Calculated properties

pristine Cu(100), reaction Ru(tmm)(CO)3 → Ru(tmm)(CO)2* + CO* (Ru(tmm)(CO)3 = tricarbonyl(trimethylenemethane)ruthenium) at a full inhibitor layer of (dimethylamino)trimethylsilane (bound by SiMe3(NMe2) → SiC5H14N* + ½ H2; 2.0 per nm²), less one molecule per cell,, A = 1.01 nm² per cell
functional: r²SCAN+rVV10
reacting Ru–C bond distance at the saddle point: 2.53 Å
reacting C–Cu bond distance at the saddle point: 1.90 Å